Rb2BaAcF8 [I-4m2] was studied in HSE, where its calculated energy band gap equals 0.14 eV.

CaAsP [Pm] was studied in r²SCAN, where its calculated energy band gap equals 0.00 eV.

Within r²SCAN, Nb4AlC2 [Cmcm] is found to have a calculated energy band gap of 0.00 eV.

UBa2KO5 [Immm, #71] was studied in r2SCAN+U, where its calculated energy band gap equals 2.37 eV.

MnRbI2Br [I4cm, #108] was studied in HSE, where its calculated energy band gap equals 3.64 eV.

Within HSE, C18H11ClN2S [P-1, #2] is found to have a calculated energy band gap of 3.57 eV.

Within r2SCAN+rVV10, CrCuCsTeSe2 [P21/m, #11] is found to have a calculated energy band gap of 0.00 eV.

UMnLiSe4 [Imma, #74] was studied in HSE, where its calculated energy band gap equals 0.28 eV.

Co4NiS8 [F-43m, #216] was studied in HSE, where its calculated energy band gap equals 0.00 eV.

MnCo3Cu2O8 [P213, #198] was studied in r2SCAN+U, where its calculated energy band gap equals 0.40 eV.

Bi4Te5Se [C2/m, #12] was studied in HSE, where its calculated energy band gap equals 0.06 eV.

Within HSE, Tc2AuTlO8 [C2/m, #12] is found to have a calculated energy band gap of 1.59 eV.